1. interstitial C close to the interface of a nitrided SiO2 layer on 4H-SiC(11-20), 0.1 Å into amorphous SiO2 from interface 2, bonded to 1 H + 1 N + 1 Si at charge +2 and to 1 O + 2 Si at charge -2: HISS (remark: one site in one model; one charge is only metastable; includes a wider rearrangement of the stack; its rebonding leaves an atom further out short of a bond; the defect moves or rebonds away from this site; the same calculation in HSE06 missed its lab check) ε(0/-1) − E_VBM, 4H-SiC 4.34 eV